According to DFT (PBEsol), Mg randomly substituted for Al in Al (Fm$\bar{3}$m) (concentration of 5.8 per 100 host sites) has a typical distance from Mg to the nearest Mg of 3.64 Å, a typical distance from Mg to the nearest Al of 2.86 Å and a typical distance from Al to the nearest Al of 2.82 Å. According to DFT (PBEsol), Mg randomly substituted for Al in NiAl (Pm$\bar{3}$m) (c = 11.8/100 per lattice site, or 24% relative to Al sites only) has a typical distance from Mg to the nearest Mg of 2.87 Å, a typical distance from Mg to the nearest Al of 2.87 Å, a typical distance from Mg to the nearest Ni of 2.52 Å, a typical distance from Al to the nearest Al of 2.87 Å, a typical distance from Al to the nearest Ni of 2.44 Å and a typical distance from Ni to the nearest Ni of 2.78 Å. According to DFT (PBEsol), Mg randomly substituted for Ru in RuAl (Pm$\bar{3}$m) (c = 11.8/100 per lattice site, or 24% relative to Ru sites only) has a typical distance from Mg to the nearest Mg of 3.12 Å, a typical distance from Mg to the nearest Ru of 2.87 Å, a typical distance from Mg to the nearest Al of 2.66 Å, a typical distance from Ru to the nearest Ru of 3.00 Å, a typical distance from Ru to the nearest Al of 2.51 Å and a typical distance from Al to the nearest Al of 2.81 Å.